First-principles data

## Zr₂Ir₂Cu (C2/c)
HSE results
remark: doubtful: it relaxed to a cell whose proportions differ from the given one's by over 8%
average volume per atom: 17.3 Å³/atom

## inverse Heusler Mn₂CoGe (F4̄3m), under biaxial strain of -1.5% in the (001) plane
LDA results
average volume per atom: 10.8 Å³/atom

## CdHgS₂ (R3m), under biaxial strain of -0.75% in the (101̄0) plane
mBEEF results
average volume per atom: 25.8 Å³/atom

## Cu₇S₅SeTe (R3m), at 12 GPa
GGA-PBEsol results
average volume per atom: 16.1 Å³/atom